Calculated properties

Within r2SCAN shifted to the HSE06 gap + SOC, ordered Na₀.₅Li₀.₅TlI₂ (space group No. 10) is found to have a n (E ∥ b, λ = 589 nm) of 2.32, an index of refraction along a at a wavelength of 589 nm of 2.32 and a n(589 nm, E ⊥ ab) of 2.48. Within r2SCAN+U, BaCaMn₂O₅ (space group No. 123) is found to have a formation enthalpy of -2.60 eV per atom. Within r²SCAN, Fe₂ZrAl (space group No. 225) is found to have a C_abs/V of a small sphere in water (400–700 nm) of 13 μm²/μm³ and a C_abs/V of a small sphere in water (700–1350 nm) of 5.1 μm²/μm³. Within r2SCAN+rVV10, Tl₂Se (space group No. 164) is found to have an average atomic basin volume of thallium from Bader analysis of 30.9 Å³ and an average atomic basin volume of selenium from Bader analysis of 32.7 Å³. Within r2SCAN+rVV10, MgBrCl (space group No. 11) is found to have an average QTAIM charge of Mg of 1.73 e, an average QTAIM charge of Br of -0.85 e and an average QTAIM charge of Cl of -0.88 e. Within r²SCAN, 2H-SiC (space group P63mc) is found to have an electron effective mass mn* (density of states) of 0.58 m_0, an effective density of states at the conduction band edge at room temperature of 1.1e+19 cm⁻³, a hole mass of 1.2 m_0, an effective hole mass for density of states calculations of 2.0 m_0, a 300 K effective density of valence-band states NV of 7e+19 cm⁻³ and an energy spacing of the two uppermost valence bands of 0.00 eV. As measured, SiC (α, P63mc) has a hole mass of 1 m_e (weighted average). Within r²SCAN, Ca₆Pt₂Ag (space group No. 71) is found to have a formation enthalpy of -0.59 eV per atom. Ti₂Nb₆Pt (space group No. 12) was studied in r²SCAN, where its Im ε_inter at ħω = 3 eV equals 17 and its Im ε_inter at ħω = 5 eV equals 13. Within r²SCAN, Pt₉ZnGa₂ (space group No. 123) is found to have a ρλ along the worst axis of 11.5 ×10⁻¹⁶ Ω m². C₁₀H₁₀O₅Pb (space group No. 2) was studied in r2SCAN+rVV10, where its bulk modulus B0 equals 18 GPa. Y₂GeMoO₈ (space group No. 82) was studied in r²SCAN, where its occupation n_4d per Mo atom equals 3.3, its molybdenum 4d band centre (filled states only, valence band top at zero) equals -4.86 eV, its occupation n_2p per O atom equals 4.9 and its oxygen 2p band centre (filled states only, valence band top at zero) equals -2.38 eV. HfVIr (space group No. 74) was studied in r²SCAN, where its occupation n_5d per Hf atom equals 3.1, its Hf 5d-band center vs. EF (occupied states) equals -2.51 eV, its occupation n_3d per V atom equals 3.9, its V 3d-band center vs. EF (occupied states) equals -1.96 eV, its occupation n_5d per Ir atom equals 7.9 and its Ir 5d-band center vs. EF (occupied states) equals -3.79 eV.